First-principles data

According to hybrid DFT (HSE06), Mo3Zn2O8 (P63mc, hexagonal) (remark: doubtful: a label or description may not fit the structure that was computed) has a calculated widest gap near the Fermi level of 1.730 eV and a calculated gap between filled and empty levels of 1.730 eV. In experiments on it, the band gap is 1.9 eV. According to rVV10, Ti2HfTe6 (P-31m, trigonal) has a calculated band gap of 0.00 eV. According to hybrid DFT (HSE06), a neutral Rh vacancy (site 2 of 3) in Ca2Rh4InSb3 (P-4m2) (30-atom cell, from the pure elements) (remark: doubtful: it includes the strain energy of another functional's geometry) has a formation energy of 1.54 eV. According to PET-MAD-S 1.6 (machine-learned potential), Nb3N2 (R-3c, rhombohedral) (remark: without LO-TO splitting) has a highest zone-center phonon of 591 cm-1. At the BLYP level, Rb_Ba in PdBa2O2F2 (I4/mmm, tetragonal) (1 in 10) (remark: doubtful: it includes the strain energy of another functional's geometry) shows a substitution energy of 3.70 eV. According to rev-vdW-DF2, La2Pd2SiGe3 (Amm2) (remark: doubtful: it includes the strain energy of another functional's geometry) has a formation energy of -0.80 eV/atom. According to OFR2, a (100) slab of GaRhO4 (I41md, tetragonal) (9.5 Å film) has a density of states within about 0.2 eV of the Fermi level of 0.856 states/eV per atom. At the r2SCAN+SOC level, GaTa4Te4S4 (F-43m, cubic) shows a density of states within about 0.4 eV of the Fermi level of 0.500 states/eV per atom. At the r2SCAN+D3(BJ) level, N_C (next to 6 W) in W2NbC3 (P-6m2, hexagonal) (1 in 12) shows a substitution energy of -1.60 eV. At the DFT (LDA) level, an ultrathin sheet of InSb5Se4Te5 (Cm, monoclinic) (2 layers) shows a calculated band gap of 0.38 eV. At the MACE-MPA-0 (machine-learned potential) level, AuHg3Pt4Zr (Fmm2, orthorhombic) (remark: doubtful: it relaxed to a cell whose proportions differ from the given one's by over 8%) shows a volume of 18.0 Å³/atom. At the DFT (r2SCAN) level, Sc substituting for Ca in CaPd4P2 (P42/mnm) (1 in 4) shows a substitution energy of 0.13 eV.